Simulation summary

Mg14ZnSb (space group #187) | r²SCAN | reflectivity at 450 nm 86 % | reflectivity at 550 nm 85 % | reflectivity at 633 nm 85 % | reflectivity at 650 nm 85 %
Zr2PdPt3Si4 (space group P-4m2) | HSE06 | theoretical energy band gap 0.00 eV
La4RhSn (space group #15) | r²SCAN | orbital-resolved DOS at EF for La 5d (eV⁻¹ per La atom) 0.83 | orbital-resolved DOS at EF for La 4f (eV⁻¹ per La atom) 0.10 | orbital-resolved DOS at EF for Rh 4d (eV⁻¹ per Rh atom) 0.15 | orbital-resolved DOS at EF for Sn 5s (eV⁻¹ per Sn atom) 0.021 | orbital-resolved DOS at EF for Sn 5p (eV⁻¹ per Sn atom) 0.23
BeAlB (space group #216) | r²SCAN | mean Bader charge on beryllium atoms 1.58 e | mean Bader charge on aluminum atoms 2.26 e | mean Bader charge on boron atoms -3.84 e
KNa2AsO4 (space group #121) | r²SCAN | average volume per atom 14.9 Å³ per atom
Li9Al4Sn5 (space group #164) | r²SCAN | L* 81 | a* (CIELAB colour) -3 | b* value -6 | CIELAB chroma C* 7
LiMgSbO4 (space group #74), Sb-121 Moessbauer spectrometry | r²SCAN | Sb IS vs. InSb 7.41 mm/s | quadrupole coupling eQV_zz at the Sb site 8.64 mm/s | Vzz at the Sb nucleus -19.7 ×10²¹ V/m² | (Vxx − Vyy)/Vzz at the Sb site 0.51
NaAgIrF6 (space group #163) | r2SCAN shifted to the HSE06 gap | n(E ⊥ c) at 589 nm 1.87 | refractive index at 589 nm for light polarized along c 1.94
RbGa2I8 (space group C2/m) | r2SCAN+rVV10 | band center ε_5p − E_VBM of occupied I states -1.68 eV
HfZrFeNi (space group #216) | r²SCAN | Im ε_inter at ħω = 3 eV 13 | Im ε_inter at ħω = 5 eV 13
W2MnB2 (space group P4/mbm) | r²SCAN | ρλ along the worst axis 17.5 ×10⁻¹⁶ Ω m²
Ca2LaZn9 (space group #166) | r²SCAN | real part of the dielectric function at 633 nm -18 | imaginary part of the dielectric function at 633 nm 20
MgNb4O10 (space group P1) | r2SCAN shifted to the HSE06 gap | principal refractive index at 589 nm (axis inclined 19° to c) 2.52 | refractive index at 589 nm in a direction 43° from the a axis 2.84 | n(589 nm) at 30° from the b axis 3.06
TiTa2Nb5 (space group #139) | r²SCAN | bandwidth of hyperbolic dispersion 0.00 eV | mean interband ε″ (800–2500 nm) 30
HfNb5 (space group #65) | r²SCAN | Vzz at the Hf nucleus 2.77 ×10²¹ V/m² | (Vxx − Vyy)/Vzz at the Hf site 0.02 | absolute value of eQV_zz/h at the hafnium nucleus 226 MHz | maximum hafnium nuclear quadrupole resonance (NQR) frequency 48.3 MHz
Mg2Co3Sn (space group #194) | r²SCAN | shortest Co–Co distance 2.36 Å | first-neighbor distance r(Co–Sn) 2.60 Å | first-neighbor distance r(Mg–Co) 2.93 Å
AlTa2Te4 (space group #14) | r2SCAN+rVV10 | ρλ along the worst axis 409 ×10⁻¹⁶ Ω m²
C18H18O4 (space group #2) | r2SCAN+rVV10 | electron DOS mass mde 13 m_e | NC (300 K) 1.1e+21 per cm³ | energy distance from the lowest conduction band to the next 0.00 eV | hole effective mass 4.6 m_e | hole DOS effective mass 5.4 m_e | valence band effective density of states Nv at 300 K 3.2e+20 per cm³
Sr2MnSbO6 (space group #87) | r2SCAN+U | on-site magnetic moment m_Mn 3.34 μ_B
Pd7SnAs2Te2 (space group #139) | r²SCAN | orbital-resolved DOS at EF for Pd 4d (eV⁻¹ per Pd atom) 0.21 | orbital-resolved DOS at EF for Sn 5s (eV⁻¹ per Sn atom) 0.016 | orbital-resolved DOS at EF for Sn 5p (eV⁻¹ per Sn atom) 0.30 | orbital-resolved DOS at EF for As 4s (eV⁻¹ per As atom) 0.038 | orbital-resolved DOS at EF for As 4p (eV⁻¹ per As atom) 0.34 | orbital-resolved DOS at EF for Te 5s (eV⁻¹ per Te atom) 0.016
NaCdPS4 (space group #82) | r2SCAN+rVV10 | enthalpy of formation -0.69 eV per atom
SrMg5Pd2 (space group #71) | r²SCAN | enthalpy of formation -0.42 eV per atom
CsNaPuO3 (space group P21/m) | r²SCAN | theoretical energy band gap 0.94 eV
CsCl-type LiAg | r²SCAN | Fermi-level density of states 0.28 per eV per atom
Na2AgNiF6 (space group #14) | r2SCAN+U shifted to the HSE06 gap | long-wavelength limit of the optical refractive index n∞ 1.76 | high-frequency dielectric constant ε∞ 3.08 | 589 nm refractive index 2.37 | static electronic birefringence 0.304 | Δn(589 nm) 0.921 | direct optical absorption onset E_onset at 1 μm⁻¹ 2.04 eV
Bi2CdS4 (space group #12) | r2SCAN+rVV10 | conduction-band effective mass 0.31 m_e
ordered Rb0.5Na0.5I (space group #166) | r2SCAN+rVV10 | theoretical direct band gap 4.30 eV | theoretical band gap including spin-orbit coupling 3.98 eV
GaSbS (space group #36), Sb-121 Moessbauer spectrometry | r2SCAN+rVV10 | Sb IS vs. InSb -2.65 mm/s | quadrupole coupling eQV_zz at the Sb site 5.02 mm/s | Vzz at the Sb nucleus -11.4 ×10²¹ V/m² | (Vxx − Vyy)/Vzz at the Sb site 0.64
Rh3ZnGa2 (space group #164) | r²SCAN | enthalpy of formation -0.72 eV per atom
AuSbAs2 (space group R3m) | r²SCAN | bandwidth of hyperbolic dispersion 0.00 eV | mean interband ε″ (800–2500 nm) 77
Sr6Ag2Al (space group Fmmm) | r²SCAN | orbital-resolved DOS at EF for Sr 4d (eV⁻¹ per Sr atom) 0.69 | orbital-resolved DOS at EF for Ag 4d (eV⁻¹ per Ag atom) 0.028 | orbital-resolved DOS at EF for Al 3p (eV⁻¹ per Al atom) 0.67
La2Cu3Si (space group #69) | r²SCAN | orbital-resolved DOS at EF for La 5d (eV⁻¹ per La atom) 1.03 | orbital-resolved DOS at EF for La 4f (eV⁻¹ per La atom) 0.089 | orbital-resolved DOS at EF for Cu 3d (eV⁻¹ per Cu atom) 0.12 | orbital-resolved DOS at EF for Si 3p (eV⁻¹ per Si atom) 0.52